First-principles data

1. saddle point of the gas-phase MoO<sub>2</sub>Br<sub>2</sub> + c-(CH<sub>2</sub>SiH<sub>2</sub>CH<sub>2</sub>SiH<sub>2</sub>) → MoO<sub>2</sub>(CH<sub>2</sub>SiH<sub>2</sub>CH<sub>2</sub>SiH<sub>2</sub>Br)Br reaction, singlet path; second reactant: a molecular model of a carbosilane ring of two Si; surface modeled: a low-k organosilicate: ωB97X-D3(BJ) Mo-Br distance (breaking bond) 2.59 Å, Mo-Br Mayer bond order (breaking bond) 0.73, Si-C distance (breaking bond) 2.31 Å, Si-C Mayer bond order (breaking bond) 0.35, Mo-C distance (forming bond) 2.27 Å, Mo-C Mayer bond order (forming bond) 0.71
2. intermediate in the gas-phase ligand-exchange reaction MoBr4 + AlCl3 → MoBr3Cl + AlBrCl2, triplet, with both the old and the new bonds: ωB97X-D3(BJ) Mo-Br distance (bond that the reaction breaks) 2.49 Å, Mo-Br Mayer bond order (bond that the reaction breaks) 0.79, Al-Cl distance (bond that the reaction breaks) 2.18 Å, Al-Cl Mayer bond order (bond that the reaction breaks) 0.82, Mo-Cl distance (bond that the reaction forms) 2.58 Å, Mo-Cl Mayer bond order (bond that the reaction forms) 0.50
3. intermediate in the gas-phase ligand-exchange reaction MoO<sub>2</sub>Br<sub>2</sub> + BH<sub>3</sub> → MoH(O)<sub>2</sub>Br + BH<sub>2</sub>Br, spin multiplicity 1, containing both the breaking and the forming bonds: ωB97X-D3(BJ) Mo-Br distance (bond that the reaction breaks) 2.59 Å, Mo-Br Mayer bond order (bond that the reaction breaks) 0.58, B-H distance (bond that the reaction breaks) 1.23 Å, B-H Mayer bond order (bond that the reaction breaks) 0.79, Mo-H distance (bond that the reaction forms) 2.17 Å, Mo-H Mayer bond order (bond that the reaction forms) 0.16
4. reactant complex of the gas-phase reaction MoO2Br2 + Si(OOH)(OSiH3)3 → MoO2(OOSi(OSiH3)3)Br + HBr, singlet; second reactant: a molecular model of a hydroperoxide; surface modeled: silica: ωB97X-D3(BJ) Mo-Br distance (bond that the reaction breaks) 2.41 Å, Mo-Br Mayer bond order (bond that the reaction breaks) 1.00, H-O distance (bond that the reaction breaks) 0.98 Å, H-O Mayer bond order (bond that the reaction breaks) 0.94, Mo-O distance (bond that the reaction forms) 3.37 Å, Mo-O Mayer bond order (bond that the reaction forms) 0.00
5. the reactant complex of the gas-phase protolysis MoO2Br2 + (CH3)2NNH2 → MoO2(CH3N(CH3)NH)Br + HBr, singlet: ωB97X-D3(BJ) Mo-Br distance (bond that the reaction breaks) 2.49 Å, Mo-Br Mayer bond order (bond that the reaction breaks) 0.90, H-N distance (bond that the reaction breaks) 1.02 Å, H-N Mayer bond order (bond that the reaction breaks) 0.97, Mo-N distance (bond that the reaction forms) 2.32 Å, Mo-N Mayer bond order (bond that the reaction forms) 0.48
6. gaseous MoBr2: PBE0-D3(BJ) Mo-Br distance (centre to ligand) 2.406 Å, intrinsic atomic orbital charge on the central Mo 0.76 e, Bader charge on the central Mo 1.05 e
7. an intermediate of the gas-phase reaction MoO2Br2 + SiH3OSiOSiH3 → MoO2(SiBr(OSiH3)2)Br, singlet, with both the old and the new bonds; second reactant: a molecular model of a twofold Si, which is a silylene; surface modeled: silica: ωB97X-D3(BJ) Mo-Br distance (bond that the reaction breaks) 2.75 Å, Mo-Br Mayer bond order (bond that the reaction breaks) 0.50, Mo-Si distance (bond that the reaction forms) 2.47 Å, Mo-Si Mayer bond order (bond that the reaction forms) 0.87, Si-Br distance (bond that the reaction forms) 2.32 Å, Si-Br Mayer bond order (bond that the reaction forms) 0.82
8. entrance-channel complex of the gas-phase MoBr<sub>4</sub> + SiH<sub>2</sub>Cl<sub>2</sub> → MoBr<sub>3</sub>Cl + SiH<sub>2</sub>BrCl exchange reaction, spin multiplicity 3: ωB97X-D3(BJ) Mo-Br distance (bond that the reaction breaks) 2.38 Å, Mo-Br Mayer bond order (bond that the reaction breaks) 1.11, Si-Cl distance (bond that the reaction breaks) 2.08 Å, Si-Cl Mayer bond order (bond that the reaction breaks) 0.99, Mo-Cl distance (bond that the reaction forms) 2.72 Å, Mo-Cl Mayer bond order (bond that the reaction forms) 0.33
9. complex of Mo(SiH<sub>3</sub>)Br<sub>3</sub> with SiH<sub>3</sub>Br resulting from gas-phase silyl group transfer between MoBr<sub>4</sub> and Si<sub>2</sub>H<sub>6</sub>, spin multiplicity 3: ωB97X-D3(BJ) Mo-Br distance (bond that the reaction breaks) 2.94 Å, Mo-Br Mayer bond order (bond that the reaction breaks) 0.25, Si-Si distance (bond that the reaction breaks) 6.11 Å, Si-Si Mayer bond order (bond that the reaction breaks) 0.00, Mo-Si distance (bond that the reaction forms) 2.47 Å, Mo-Si Mayer bond order (bond that the reaction forms) 0.99
10. gaseous MoBr2(CO)4⁻, doublet, anion of: dibromotetracarbonylmolybdenum: ωB97X-D3(BJ) Mo-Br distance (center to ligand) 2.608 Å, shortest Mo-C distance (center to ligand) 2.001 Å, longest Mo-C distance (center to ligand) 2.047 Å, Br-Mo-Br angle 100 degrees, smallest Br-Mo-C angle 87 degrees, largest Br-Mo-C angle 173 degrees
11. metathesis reaction MoBr<sub>4</sub> + AlH(CH<sub>3</sub>)<sub>2</sub> → MoHBr<sub>3</sub> + Al(CH<sub>3</sub>)<sub>2</sub>Br in the gas phase: ωB97X-D3(BJ) Mo-Br distance (reacting bond in the first reactant) 2.36 Å, Mo-Br Mayer bond order (reacting bond in the first reactant) 1.17, Hirshfeld charge on the Mo in the first reactant 0.49 e, Al-H distance (reacting bond in the second reactant) 1.59 Å, Al-H Mayer bond order (reacting bond in the second reactant) 0.94, Hirshfeld charge on the Al in the second reactant 0.55 e